At the DFT-r2SCAN level, orthorhombic Al2B4N3P3 (C222, orthorhombic) shows a formation energy of -0.5 eV per atom.
At the r²SCAN+D3(BJ) level, rhombohedral Sb2S2Se (R-3m, rhombohedral) shows a formation energy of -0.3 eV per atom.
According to DFT-PBEsol, orthorhombic palladium tin antimonide PdSnSb2 (Cmmm, orthorhombic) has a formation energy of -0.2 eV per atom.
According to DFT-PBEsol, orthorhombic zinc hafnium oxide Zn2HfO4 (Cmmm, orthorhombic) has a formation energy of -2.3 eV per atom.
According to optB86b-vdW, PdTeSe (P21/m) has a formation energy of -0.3 eV per atom.
At the RPA@r²SCAN level, rhombohedral gold aluminum telluride AuAlTe2 (R-3m, rhombohedral) shows a formation energy of -0.3 eV per atom.
According to DFT-PBEsol, rhombohedral indium gallium zinc oxide InGaZnO4 (R3m, rhombohedral) has a formation energy of -1.7 eV per atom.
According to MACE-MPA-0 (machine-learned potential), tetragonal lanthanum yttrium lithium sulfide LaY4LiS8 (I-4, tetragonal) has a formation energy of -2.0 eV per atom.
According to DFT-PBEsol, Co3PdSi4 (R3) has a formation energy of -0.6 eV per atom.
According to PET-OMat-S (machine-learned potential), monoclinic copper hafnium telluride Cu2HfTe3 (P21/m, monoclinic) has a formation energy of -0.4 eV per atom.
At the SCAN+rVV10 level, TiMoTe4 (Pmmn) shows a formation energy of -0.4 eV per atom.
According to DFT-PBEsol, monoclinic Ag-Au-Cu compound Ag2AuCu2 (Cm, monoclinic) has a formation energy of 0.0 eV per atom.
According to MACE-MPA-0 (machine-learned potential), orthorhombic silver silicide Ag3Si (Cmmm, orthorhombic) has a formation energy of 0.2 eV per atom.
At the DFT-HSE06 level, trigonal TaVSiC3 (P3m1, trigonal) shows a formation energy of 0.0 eV per atom.
According to AM05, monoclinic Cu-Co-Pt compound CuCo3Pt2 (P2/m, monoclinic) (remark: doubtful: it includes the strain energy of another functional's geometry) has a formation energy of 0.0 eV per atom.
According to DFT (LDA), triclinic palladium aluminum gallium telluride Pd2AlGaTe8 (P-1, triclinic) (remark: doubtful: it includes the strain energy of another functional's geometry) has a formation energy of -0.3 eV per atom.
At the PET-OMat-S (machine-learned potential) level, trigonal Ti2Nb4CN5 (P3m1, trigonal) shows a formation energy of -1.1 eV per atom.
According to r²SCAN+D3(BJ), YScGe2O7 (C2) (remark: doubtful: it includes the strain energy of another functional's geometry) has a formation energy of -2.8 eV per atom.
At the DFT (LDA) level, orthorhombic strontium gallium tin germanide Sr3Ga2SnGe (Imm2, orthorhombic) (remark: doubtful: it includes the strain energy of another functional's geometry) shows a formation energy of -0.6 eV per atom.
At the DFT-HSE06 level, cubic Pd-In-Sn compound PdInSn (F-43m, cubic) shows a formation energy of -0.5 eV per atom.
At the DFT (LDA) level, RbGe2N2I3 (Pmmn) (remark: doubtful: it includes the strain energy of another functional's geometry) shows a formation energy of -0.2 eV per atom.
According to BEEF-vdW, monoclinic PtSeTe (C2/m, monoclinic) has a formation energy of -0.3 eV per atom.
At the LAK level, In2Al2PAs3 (P-4m2) shows a formation energy of -0.5 eV per atom.
At the DFT-r2SCAN level, monoclinic yttrium lutetium gallium boride Y3LuGa2B2 (Cm, monoclinic) shows a formation energy of -0.4 eV per atom.
At the DFT (LDA) level, orthorhombic Sr2Cd2In6O12Te (Fmm2, orthorhombic) (remark: doubtful: it includes the strain energy of another functional's geometry) shows a formation energy of -1.7 eV per atom.
At the DFT-PBEsol level, tetragonal magnesium cadmium sulfide MgCd3S4 (P-4m2, tetragonal) shows a formation energy of -0.8 eV per atom.
According to DFT-PBEsol, tetragonal magnesium lanthanum silicide Mg4LaSi3 (P4/mmm, tetragonal) has a formation energy of -0.3 eV per atom.
According to r²SCAN+SOC, rhombohedral yttrium indium selenide Y2In2Se (R-3m, rhombohedral) has a formation energy of -1.1 eV per atom.
According to r²SCAN-L, CdZn3Se4 (P-43m) has a formation energy of -0.8 eV per atom.
According to AM05, tetragonal barium gold nickel arsenide BaAuNiAs2 (I-4m2, tetragonal) has a formation energy of -0.5 eV per atom.
According to DFT-HSE06, Ca2CoZnO2Se2 (P3m1) (remark: not the ground state) has a formation energy of -1.9 eV per atom.
According to DFT (LDA), orthorhombic Ti-Co compound TiCo5 (Cmmm, orthorhombic) (remark: doubtful: it includes the strain energy of another functional's geometry) has a formation energy of -0.2 eV per atom.